crystal	space group	functional	result
orthorhombic Rb2LiAlSb2	Ibam	r2SCAN+rVV10	zz component of the Sb electric-field-gradient tensor in its principal axis system -13.9 ×10²¹ V/m²; EFG asymmetry parameter η at the Sb site 0.10; modulus of the antimony nuclear quadrupole coupling e²Qq/h 183 MHz; highest-frequency Sb NQR line 54.8 MHz
monoclinic Ag2In2GeS6	Cc	DFT-r2SCAN	zz component of the Ge electric-field-gradient tensor in its principal axis system 1.12 ×10²¹ V/m²; EFG asymmetry parameter η at the Ge site 0.69; modulus of the germanium nuclear quadrupole coupling e²Qq/h 5.31 MHz; highest-frequency Ge NQR line 0.851 MHz
monoclinic Sc2Nb4Al3C3	C2/c	DFT-r2SCAN	zz component of the Sc electric-field-gradient tensor in its principal axis system 2.99 ×10²¹ V/m²; EFG asymmetry parameter η at the Sc site 0.25; modulus of the scandium nuclear quadrupole coupling e²Qq/h 15.9 MHz; highest-frequency Sc NQR line 3.38 MHz
orthorhombic Mg2Ag2Al	Immm	DFT-r2SCAN	zz component of the Mg electric-field-gradient tensor in its principal axis system -0.59 ×10²¹ V/m²; EFG asymmetry parameter η at the Mg site 0.36; modulus of the magnesium nuclear quadrupole coupling e²Qq/h 2.85 MHz; highest-frequency Mg NQR line 0.833 MHz; zz component of the Ag electric-field-gradient tensor in its principal axis system 9.25 ×10²¹ V/m²; EFG asymmetry parameter η at the Ag site 0.65
orthorhombic TiNbZn	Fmm2	DFT-r2SCAN	zz component of the Ti electric-field-gradient tensor in its principal axis system 1.19 ×10²¹ V/m²; EFG asymmetry parameter η at the Ti site 0.16; modulus of the titanium nuclear quadrupole coupling e²Qq/h 7.09 MHz; highest-frequency Ti NQR line 1.52 MHz; zz component of the Nb electric-field-gradient tensor in its principal axis system 2.72 ×10²¹ V/m²; EFG asymmetry parameter η at the Nb site 0.71
orthorhombic Sc6Mg2Co	Amm2	DFT-r2SCAN	zz component of the Mg electric-field-gradient tensor in its principal axis system 1.37 ×10²¹ V/m²; EFG asymmetry parameter η at the Mg site 0.40; modulus of the magnesium nuclear quadrupole coupling e²Qq/h 6.60 MHz; highest-frequency Mg NQR line 1.92 MHz; zz component of the Co electric-field-gradient tensor in its principal axis system 5.79 ×10²¹ V/m²; EFG asymmetry parameter η at the Co site 0.27
monoclinic Gd3Si2S8Cl	C2/c	DFT-r2SCAN	zz component of the Si electric-field-gradient tensor in its principal axis system -1.02 ×10²¹ V/m²; EFG asymmetry parameter η at the Si site 0.40; zz component of the Cl electric-field-gradient tensor in its principal axis system -4.33 ×10²¹ V/m²; EFG asymmetry parameter η at the Cl site 0.59; modulus of the chlorine nuclear quadrupole coupling e²Qq/h 8.54 MHz; highest-frequency Cl NQR line 4.51 MHz
hexagonal Ti6BTe2	P-62m	DFT-r2SCAN	zz component of the B electric-field-gradient tensor in its principal axis system -0.75 ×10²¹ V/m²; EFG asymmetry parameter η at the B site 0.00; modulus of the boron nuclear quadrupole coupling e²Qq/h 0.738 MHz; highest-frequency B NQR line 0.369 MHz; zz component of the Te electric-field-gradient tensor in its principal axis system -5.56 ×10²¹ V/m²; EFG asymmetry parameter η at the Te site 0.00
hexagonal KBe4SbO7	P6_3mc	DFT-r2SCAN	zz component of the K electric-field-gradient tensor in its principal axis system 0.033 ×10²¹ V/m²; EFG asymmetry parameter η at the K site 0.00; modulus of the potassium nuclear quadrupole coupling e²Qq/h 0.048 MHz; highest-frequency K NQR line 0.024 MHz; zz component of the Sb electric-field-gradient tensor in its principal axis system -0.28 ×10²¹ V/m²; EFG asymmetry parameter η at the Sb site 0.00
lithiowodginite (LiTa3O8)	-	DFT-r2SCAN	zz component of the Li electric-field-gradient tensor in its principal axis system -0.027 ×10²¹ V/m²; EFG asymmetry parameter η at the Li site 0.90; modulus of the lithium nuclear quadrupole coupling e²Qq/h 0.026 MHz; highest-frequency Li NQR line 0.015 MHz
orthorhombic PdInGa2	Cmcm	DFT-r2SCAN	zz component of the Pd electric-field-gradient tensor in its principal axis system -3.13 ×10²¹ V/m²; EFG asymmetry parameter η at the Pd site 0.62; modulus of the palladium nuclear quadrupole coupling e²Qq/h 49.9 MHz; highest-frequency Pd NQR line 14.1 MHz; zz component of the In electric-field-gradient tensor in its principal axis system -16.0 ×10²¹ V/m²; EFG asymmetry parameter η at the In site 0.96
Ca2Au2Pb	P4/mbm	DFT-r2SCAN	zz component of the Ca electric-field-gradient tensor in its principal axis system 1.98 ×10²¹ V/m²; EFG asymmetry parameter η at the Ca site 0.32; modulus of the calcium nuclear quadrupole coupling e²Qq/h 1.96 MHz; highest-frequency Ca NQR line 0.415 MHz; zz component of the Pb electric-field-gradient tensor in its principal axis system 13.4 ×10²¹ V/m²; EFG asymmetry parameter η at the Pb site 0.00
monoclinic RbMnHP3O10	C2/c	r2SCAN+U	zz component of the Rb electric-field-gradient tensor in its principal axis system 6.05 ×10²¹ V/m²; EFG asymmetry parameter η at the Rb site 0.18; modulus of the rubidium nuclear quadrupole coupling e²Qq/h 19.5 MHz; highest-frequency Rb NQR line 9.82 MHz; zz component of the Mn electric-field-gradient tensor in its principal axis system -6.37 ×10²¹ V/m²; EFG asymmetry parameter η at the Mn site 0.49
monoclinic LaYRh	P2_1/c	DFT-r2SCAN	zz component of the La electric-field-gradient tensor in its principal axis system 4.30 ×10²¹ V/m²; EFG asymmetry parameter η at the La site 0.20; modulus of the lanthanum nuclear quadrupole coupling e²Qq/h 21.4 MHz; highest-frequency La NQR line 4.57 MHz; zz component of the Y electric-field-gradient tensor in its principal axis system 9.35 ×10²¹ V/m²; EFG asymmetry parameter η at the Y site 0.87
hexagonal Hf3Ru3Ge2Si	P-62m	DFT-r2SCAN	zz component of the Si electric-field-gradient tensor in its principal axis system -1.88 ×10²¹ V/m²; EFG asymmetry parameter η at the Si site 0.00
orthorhombic La2Rh2Sn	Immm	DFT-r2SCAN	zz component of the La electric-field-gradient tensor in its principal axis system 7.37 ×10²¹ V/m²; EFG asymmetry parameter η at the La site 0.28; modulus of the lanthanum nuclear quadrupole coupling e²Qq/h 36.7 MHz; highest-frequency La NQR line 7.81 MHz; zz component of the Rh electric-field-gradient tensor in its principal axis system 12.2 ×10²¹ V/m²; EFG asymmetry parameter η at the Rh site 0.41
orthorhombic La2Co5Ga4	Fmmm	DFT-r2SCAN	zz component of the La electric-field-gradient tensor in its principal axis system -10.4 ×10²¹ V/m²; EFG asymmetry parameter η at the La site 0.61; modulus of the lanthanum nuclear quadrupole coupling e²Qq/h 52.0 MHz; highest-frequency La NQR line 10.7 MHz; zz component of the Ga electric-field-gradient tensor in its principal axis system -7.95 ×10²¹ V/m²; EFG asymmetry parameter η at the Ga site 0.67
orthorhombic LaBTeO5	Pbca	DFT-r2SCAN	zz component of the La electric-field-gradient tensor in its principal axis system 5.59 ×10²¹ V/m²; EFG asymmetry parameter η at the La site 0.91; modulus of the lanthanum nuclear quadrupole coupling e²Qq/h 27.8 MHz; highest-frequency La NQR line 5.43 MHz; zz component of the B electric-field-gradient tensor in its principal axis system 2.61 ×10²¹ V/m²; EFG asymmetry parameter η at the B site 0.38
trigonal Mg6RhPt2	P-3m1	DFT-r2SCAN	zz component of the Rh electric-field-gradient tensor in its principal axis system 2.07 ×10²¹ V/m²; EFG asymmetry parameter η at the Rh site 0.00
Nb5Rh	Cmmm	DFT-r2SCAN	zz component of the Rh electric-field-gradient tensor in its principal axis system 4.66 ×10²¹ V/m²; EFG asymmetry parameter η at the Rh site 0.95
trigonal KInZrCl6	P-31c	r2SCAN+rVV10	zz component of the Cl electric-field-gradient tensor in its principal axis system 6.28 ×10²¹ V/m²; EFG asymmetry parameter η at the Cl site 0.36; modulus of the chlorine nuclear quadrupole coupling e²Qq/h 12.4 MHz; highest-frequency Cl NQR line 6.34 MHz
tetragonal BaPtSn2Si	I4mm	DFT-r2SCAN	zz component of the Ba electric-field-gradient tensor in its principal axis system 5.42 ×10²¹ V/m²; EFG asymmetry parameter η at the Ba site 0.00; modulus of the barium nuclear quadrupole coupling e²Qq/h 30.9 MHz; highest-frequency Ba NQR line 15.5 MHz; zz component of the Sn electric-field-gradient tensor in its principal axis system 19.2 ×10²¹ V/m²; EFG asymmetry parameter η at the Sn site 0.41
monoclinic Na3Er2BiS6	C2/m	DFT-r2SCAN	zz component of the Bi electric-field-gradient tensor in its principal axis system -3.94 ×10²¹ V/m²; EFG asymmetry parameter η at the Bi site 0.25; modulus of the bismuth nuclear quadrupole coupling e²Qq/h 40.2 MHz; highest-frequency Bi NQR line 6.66 MHz
tetragonal Ni5GeP	P4/mmm	DFT-r2SCAN	zz component of the Ge electric-field-gradient tensor in its principal axis system -0.61 ×10²¹ V/m²; EFG asymmetry parameter η at the Ge site 0.00; modulus of the germanium nuclear quadrupole coupling e²Qq/h 2.88 MHz; highest-frequency Ge NQR line 0.479 MHz; zz component of the P electric-field-gradient tensor in its principal axis system 1.84 ×10²¹ V/m²; EFG asymmetry parameter η at the P site 0.00
tetragonal Hf2TiPd	P4/mmm	DFT-r2SCAN	zz component of the Hf electric-field-gradient tensor in its principal axis system 3.09 ×10²¹ V/m²; EFG asymmetry parameter η at the Hf site 0.00; modulus of the hafnium nuclear quadrupole coupling e²Qq/h 252 MHz; highest-frequency Hf NQR line 54.0 MHz; zz component of the Ti electric-field-gradient tensor in its principal axis system 4.58 ×10²¹ V/m²; EFG asymmetry parameter η at the Ti site 0.00
hexagonal Ba4SrInAl5	P-6m2	DFT-r2SCAN	zz component of the Sr electric-field-gradient tensor in its principal axis system -1.22 ×10²¹ V/m²; EFG asymmetry parameter η at the Sr site 0.00; modulus of the strontium nuclear quadrupole coupling e²Qq/h 8.96 MHz; highest-frequency Sr NQR line 1.49 MHz; zz component of the In electric-field-gradient tensor in its principal axis system 3.26 ×10²¹ V/m²; EFG asymmetry parameter η at the In site 0.00
hexagonal Hf6VAs2	P-62m	DFT-r2SCAN	zz component of the V electric-field-gradient tensor in its principal axis system 0.69 ×10²¹ V/m²; EFG asymmetry parameter η at the V site 0.00; modulus of the vanadium nuclear quadrupole coupling e²Qq/h 0.869 MHz; highest-frequency V NQR line 0.186 MHz; zz component of the As electric-field-gradient tensor in its principal axis system -0.49 ×10²¹ V/m²; EFG asymmetry parameter η at the As site 0.00
monoclinic Ag2MgP2S6	C2/c	r2SCAN+rVV10	zz component of the P electric-field-gradient tensor in its principal axis system -0.59 ×10²¹ V/m²; EFG asymmetry parameter η at the P site 0.51
Sc2ZnIn2	Amm2	DFT-r2SCAN	zz component of the Zn electric-field-gradient tensor in its principal axis system 3.87 ×10²¹ V/m²; EFG asymmetry parameter η at the Zn site 0.62; modulus of the zinc nuclear quadrupole coupling e²Qq/h 11.4 MHz; highest-frequency Zn NQR line 3.22 MHz
Y6Ag2C	P21/c	DFT-r2SCAN	zz component of the Ag electric-field-gradient tensor in its principal axis system -2.73 ×10²¹ V/m²; EFG asymmetry parameter η at the Ag site 0.69; zz component of the C electric-field-gradient tensor in its principal axis system 0.19 ×10²¹ V/m²; EFG asymmetry parameter η at the C site 0.59
rhombohedral Ni2GaAl4	R-3m	DFT-r2SCAN	zz component of the Ni electric-field-gradient tensor in its principal axis system -1.43 ×10²¹ V/m²; EFG asymmetry parameter η at the Ni site 0.00; modulus of the nickel nuclear quadrupole coupling e²Qq/h 5.61 MHz; highest-frequency Ni NQR line 2.80 MHz; zz component of the Ga electric-field-gradient tensor in its principal axis system -15.5 ×10²¹ V/m²; EFG asymmetry parameter η at the Ga site 0.00
orthorhombic Am(BH4)2	Fdd2	DFT-r2SCAN	zz component of the B electric-field-gradient tensor in its principal axis system -0.42 ×10²¹ V/m²; EFG asymmetry parameter η at the B site 0.68; modulus of the boron nuclear quadrupole coupling e²Qq/h 0.413 MHz; highest-frequency B NQR line 0.222 MHz